According to r2SCAN, AgCuMgSiTe4 (I-4, no. 82) has a lowest zone-center optical phonon frequency (negative if imaginary) of 40.79 1/cm. According to PBEsol, AgLaZnIn2 (I-4m2) has a lowest zone-center optical phonon frequency (negative if imaginary) of -27.57 1/cm. At the PET-MAD-S 1.6 (machine-learned potential) level, Ag2PbTiS2Se2 (C2, no. 5) (cell parameters taken from Ag2PbSnS2Se2) shows a lowest zone-center optical phonon frequency (negative if imaginary) of 25.57 1/cm. According to r2SCAN, Sb2O2Te (I4/mmm, no. 139) has a lowest zone-center optical phonon frequency (negative if imaginary) of -113.7 1/cm. At the MACE-MPA-0 (machine-learned potential) level, YRhPtPd (Pmmm, no. 47) shows a lowest zone-center optical phonon frequency (negative if imaginary) of 88.92 1/cm. According to MACE-MPA-0 (machine-learned potential), LaNi2P2 (I4/mmm, no. 139) (cell parameters taken from ZrNi2P2) has a lowest zone-center optical phonon frequency (negative if imaginary) of 159.1 1/cm. According to PET-OMAD-S (machine-learned potential), SrTaP2O8 (C2/m, no. 12) has a lowest zone-center optical phonon frequency (negative if imaginary) of 49.73 1/cm. At the PBEsol level, Al6AsPS4 (C2/m, no. 12) (cell parameters taken from Sc6AsPS4) shows a lowest zone-center optical phonon frequency (negative if imaginary) of 58.71 1/cm. At the HSE06 level, AgInSn (P42/mmc, no. 131) shows a lowest zone-center optical phonon frequency (negative if imaginary) of 33.16 1/cm. At the PET-OMat-S (machine-learned potential) level, CoNiAgIr (Pmm2) (on the lattice of CoNiAgCu) shows a lowest zone-center optical phonon frequency (negative if imaginary) of 93.75 1/cm. According to PET-OMAD-S (machine-learned potential), In4AlPSb4 (I-4m2, no. 119) has a lowest zone-center optical phonon frequency (negative if imaginary) of 36.43 1/cm, a lattice thermal conductivity at room temperature, averaged over x, y and z of 8.250 W m⁻¹ K⁻¹, a κ_lat ⊥ c at room temperature of 9.505 W m⁻¹ K⁻¹ and an isotropic average of the lattice thermal conductivity tensor at room temperature in the absence of isotopic disorder of 8.285 W m⁻¹ K⁻¹. At the r2SCAN level, Fr2LuAgBr6 (Fm-3m) (+1.5% uniaxial strain along [110]) shows a lowest zone-center optical phonon frequency (negative if imaginary) of 21.89 1/cm, a direction-averaged optical dielectric constant of 3.422 and a n_avg (long-wavelength limit, mean over directions) of 1.850. According to PBEsol, Nb4Au (C2/m, no. 12) has a lowest zone-center optical phonon frequency (negative if imaginary) of 59.30 1/cm. At the MACE-MPA-0 (machine-learned potential) level, gupeiite (Fe3Si) (uniaxial [110] strain of -3.6%, laterally clamped) shows a lowest zone-center optical phonon frequency (negative if imaginary) of 202.9 1/cm. According to HSE06+D3(BJ), SiSTe (R-3m, no. 166) has a lowest zone-center optical phonon frequency (negative if imaginary) of 30.36 1/cm. According to HSE06, Ag5Li (Pmmm) has a lowest zone-center optical phonon frequency (negative if imaginary) of 31.23 1/cm.